DFT results

Q: What does r2SCAN meta-GGA give for trigonal Zr$_7$Mg$_2$ [P-31m]?
A: The formation energy is 0.10 eV per atom.

Q: What does r2SCAN meta-GGA give for LiAlSi2O6 [P21/c]?
A: The formation energy is -3.03 eV per atom.
Measurements on Li2Al2Si4O12 (phase not stated) find a formation enthalpy of -6036.7 kJ/mol, or -3.1283 eV/atom (298 K).